Computed values

HISS gives O_i in low-density a-InGaZnO4 (ρ = 4.75 g/cm³) (site whose relaxed geometry at charge 0 is a peroxide anion, neighbors In at 2.17 and 2.25 Å for one O, Zn at 2.09 Å and In at 2.16 Å for its partner, E_F at the bottom of the conduction band, ½O2 as reference) (remark: a learned potential made the glass; not checked against measurements, and a related check on crystals missed; a single hole may be bound too weakly; one site in one model; includes a lasting rearrangement of the glass) a charged-state formation energy (q = -1) of -0.21 eV.

rev-vdW-DF2 gives N adatom on Ru(0001) already carrying 5.9 CH3 species/nm² (1.02 nm² of surface per periodic cell) (remark: this method missed its lab check on clean surfaces) a formation energy w.r.t. NH3(g) + H2(g) of -0.17 eV and an adsorption energy difference from the bare surface (positive if weaker) of 0.20 eV.

rev-vdW-DF2 gives CHCCHCHCHCCH(ads) on Rh(100) (remark: this method missed its lab check) a formation energy w.r.t. CH4(g) + H2(g) of 5.18 eV.

HSE06 gives Ga_As near the Al2O3/In0.5Ga0.5As(001) heterointerface on the cation-terminated face (2.6 Å into the In0.5Ga0.5As from interface 1, the upper cation-terminated (001) face of In0.5Ga0.5As against Al2O3, at a site bonded to 2 Ga + 2 In, Fermi level at the VBM of In0.5Ga0.5As, against α-Ga and grey As) (remark: one site in one model; includes a wider rearrangement of the stack; not converged with the cell's size; a hybrid's energy for a metal is a doubtful reference; not checked against measurements) a ΔH_f (q = 0) of 1.20 eV.